Computed values

Q: What does PET-MAD-S 1.6 (machine-learned potential) give for Sc2TiCu (space group P4/mmm) (ε = -1.5% along [001], all other strain components zero)?
A: The total energy per atom referenced to zero strain is 1.418 meV atom⁻¹ and the σ_uniaxial (tensile > 0) is -1.591 GPa.

Q: What does PET-MAD-S 1.6 (machine-learned potential) give for MoAsP (space group Pca21) (biaxially strained by +2% in the (001) plane)?
A: The total energy per atom referenced to zero strain is 12.39 meV atom⁻¹ and the mean biaxial stress (tension positive) is 5.920 GPa.

Task: estimate the rev-vdW-DF2 result for Ag2TeCl6 (space group R-3) (biaxially strained by -0.5% in the (11-20) plane).
Answer: total energy per atom referenced to zero strain 0.156 meV atom⁻¹ and mean biaxial stress (tension positive) -0.129 GPa

Q: What does PET-MAD-S 1.6 (machine-learned potential) give for RhCu7 (space group Fm-3m) (biaxially strained by -2% in the (001) plane)?
A: The total energy per atom referenced to zero strain is 5.475 meV atom⁻¹ and the mean biaxial stress (tension positive) is -4.028 GPa.